Simulation summary

Q: What does r2SCAN+U give for Zn8Fe4NO32P7 (P1, no. 1)?
A: The theoretical density is 4.00 g/cc and the decomposition energy ΔE_d (compound minus competing phases) is 100 meV per atom.

Q: What does DFT (r2SCAN) give for helium in an interstitial position in B1 YS?
A: The net spin moment change of the simulation cell after inserting one helium atom is 0.00 Bohr magnetons.